Simulation summary

r²SCAN run on CoNi2Cu2 [R3m], -1.5% biaxial strain in the (0001) plane finished: density of states within about 0.2 eV of the Fermi level = 0.776 states/eV per atom, spin polarisation near the Fermi level = -59.17 %, largest spin moment on one atom = 1.895 μB
GLLB-SC run on SiO2 [C2/c], -2.25% uniaxial strain along [100] (remark: doubtful) finished: hole mass (harmonic mean over directions) = 3.450 m_e
SevenNet-l3i5 (machine-learned potential) run on WMoN2 [Pmm2], -0.75% uniaxial strain along [010] (remark: without LO-TO splitting) finished: top optical phonon = 528 cm⁻¹
SevenNet-0 (machine-learned potential) run on Hf2ZrSiO8 [I-4m2] finished: volume = 12.3 Å³ per atom